DFT results

monoclinic VSnS2Se2 [#6], +1.5% equibiaxial strain in (100) | DFT-LDA | net magnetic moment μ: 0.08 μB/atom
CrMoN2 [P4/mmm], at 3 GPa | HSE (remark: doubtful: the run may have ended in a false, metastable or unconverged electronic or spin state) | net magnetic moment μ: 0.29 μB/atom
CaAg2CuF8 [I-4], on the lattice of BaAg2CuF8 | DFT-LDA | net magnetic moment μ: 0.00 μB/atom
Fe5Ge2 [Ibam], -1% biaxial strain in the (001) plane | GGA-PBEsol | net magnetic moment μ: 1.24 μB/atom
cubic NaPrRuH6 [#216] | PBEsol+U+SOC | net magnetic moment μ: 0.21 μB/atom
hexagonal MnNi6Zn [#187], -3.6% uniaxial deformation along [1-100] | OFR2 | net magnetic moment μ: 0.78 μB/atom
orthorhombic Ti2FeIr2PdZnGa [#24], +1.2% uniaxial deformation along [100] | GGA-PBEsol | net magnetic moment μ: 0.03 μB/atom
orthorhombic Pt6Ni5Si [#65] | HISS (remark: doubtful: the run may have ended in a false, metastable or unconverged electronic or spin state) | net magnetic moment μ: 0.52 μB/atom
cubic TiCo5 [#216], +2.25% biaxial strain in (001), no Poisson relaxation | GGA-PBEsol (remark: doubtful) | net magnetic moment μ: 1.09 μB/atom
cubic ReNiSn [#216], keeping the MnNiSn lattice | GGA-PBEsol | net magnetic moment μ: 0.72 μB/atom
monoclinic LiY2RuO6 [#14], keeping the LiLa2RuO6 lattice | EV93 | net magnetic moment μ: 0.30 μB/atom
monoclinic Ni7Cu2 [#12] | r²SCAN | net magnetic moment μ: 0.50 μB/atom
MnNiGe [P63/mmc] | HISS | net magnetic moment μ: 1.36 μB/atom
cubic Mn3Ga [#225], under 6 GPa | DFT-LDA | net magnetic moment μ: 0.03 μB/atom [observed: Mn3Ga (cubic D0_3, Fm-3m): saturation moment per atom = 0.133 μB (film, 300 K, on V-buffered MgO, possible atomic disorder)]
rhombohedral MgMnRu2 [#166], +1.5% equibiaxial strain in (0001) | GGA-PBEsol | net magnetic moment μ: 0.00 μB/atom
W2TiVO8 [Cmmm] | r²SCAN (remark: not the ground state) | net magnetic moment μ: 0.24 μB/atom
monoclinic Rb2TlTb3S6 [#12], under 1 GPa | TASK | net magnetic moment μ: 1.50 μB/atom
orthorhombic NpBi2 [#64] | DFT-LDA | net magnetic moment μ: 1.26 μB/atom
monoclinic CoPtAl2 [#4], +1.5% uniaxial deformation along [100] | r²SCAN | net magnetic moment μ: 0.26 μB/atom
rhombohedral CoTiCl6 [#148] | GGA-PBEsol | net magnetic moment μ: 0.38 μB/atom
trigonal MnTiSb2 [#164] | GGA-PBEsol | net magnetic moment μ: 0.81 μB/atom
orthorhombic MnPd11 [#71], FM | DFT-LDA | net magnetic moment μ: 0.39 μB/atom
orthorhombic CoPd2 [#71], up-up-down-down spin configuration | DFT-LDA | net magnetic moment μ: 0.00 μB/atom
Rh2MnGa [Fm-3m] | LAK | net magnetic moment μ: 1.12 μB/atom
AgNi2AsO6 [R3], spins alternating (10-11) planes | MS-B86bl | net magnetic moment μ: 0.20 μB/atom
La2FeHgO6 [R-3] | r²SCAN | net magnetic moment μ: 0.40 μB/atom
tetragonal Re4Fe2PtNi3 [#99] | r²SCAN | net magnetic moment μ: 0.49 μB/atom
orthorhombic Ni2BiSbO8 [#44] | HSE | net magnetic moment μ: 0.17 μB/atom
tetragonal Mn4CoAl5 [#123], -0.5% equibiaxial strain in (001) | GGA-PBEsol | net magnetic moment μ: 0.89 μB/atom
NpPd5Al2 [I4/mmm] | optB86b-vdW (remark: not the ground state) | net magnetic moment μ: 0.45 μB/atom
Co2PdSiO4 [Fmm2], -3% biaxial strain in the (001) plane | HSE | net magnetic moment μ: 0.75 μB/atom
Ni10HgAu [C2/m], +4.5% shear strain between [010] and [100] | HSE (remark: doubtful: the cells may be in different spin or electronic states, so their differences needn't come from the stated change) | net magnetic moment μ: 0.74 μB/atom